First-principles data

With DFT (r2SCAN), we obtain for an O atom (bonded to 2 Ga and 2 Zn; 3.63 Å from the defect) at an O vacancy holding one H (charge -1; as H on metal; the missing O was bonded to 1 Ga and 2 Zn; nearest metals Zn at 1.5 Å, Ga at 1.6 Å, Zn at 1.9 Å, Ga at 3.2 Å and Zn at 3.2 Å) in amorphous Ga-Zn oxide (Ga:Zn = 1:2) (remark: not checked against measurements; a learned potential made the glass; metals trap two of the electrons, and in HSE06 such forms are almost never as stable as charge +1; without the cell's charged background, about 0.2 eV higher per unit of positive charge; with the core hole its sign may differ) an O 1s binding energy shift in the initial-state approximation, relative to the O mean in the pristine film of 0.04 eV and an initial-state ΔBE(O 1s) vs. the same atom without the defect of -0.03 eV.
With r2SCAN ΔSCF on r2SCAN+rVV10 geometries, we obtain for a Ta atom (in C8H24N4Ta; bonded to 4 N, and to 2 O of the surface) of the adsorbed product of the step O-H* + Ta(NMe2)5 → O-Ta(NMe2)4* + HNMe2 on hydroxylated monoclinic ZrO2 (001) facet with 7.5 μ-OH groups per nm² (coverage 0.93 per nm²) (remark: its lab check passed, but had no case like this; its calibration, in a metal, may not carry over; the product may have lower forms; less sure for a transition metal in a compound) a BE(Ta 4f7/2) relative to E_vac of the surface prior to adsorption (single-line experimental calibration) of 30.10 eV.
With r2SCAN ΔSCF, we obtain for a Ga atom (neighbours O at 1.93, 1.97, 1.98 and 2.00 Å; H at 1.62 Å; nearest metal Ga at 2.99 Å; 1.62 Å from the defect) at an O vacancy with one H 3.2 Å away (charge -1; as H on metal; the missing O was bonded to 3 Ga; the metals nearest to the vacant site are Ga at 1.6 Å, In at 1.8 Å, Ga at 2.1 Å, Ga at 3.1 Å and Ga at 3.4 Å) in amorphous In-Ga oxide (In:Ga = 1:5) (remark: not checked against measurements; a learned potential made the glass; metals trap two of the electrons, and in HSE06 such forms are almost never as stable as charge +1; without the cell's charged background, about 0.2 eV higher per unit of positive charge) a Ga 2p XPS binding energy shift vs. the mean over Ga atoms in the defect-free film of 0.11 eV.
With rev-vdW-DF2, we obtain for the band of the Si-O stretch of O bonded to Ru and Si (one mode per cell) at the reacting site after the step O-H* + RuCpEt(CO)2 → O-Ru(C5H5)(CO)2* + C2H6 on α-cristobalite SiO2(101) with a single-silanol density of 4.9 nm⁻² (1.6 nm² cell) (remark: the product may have lower forms) an avg. bond length (stretching bonds) of 1.615 Å.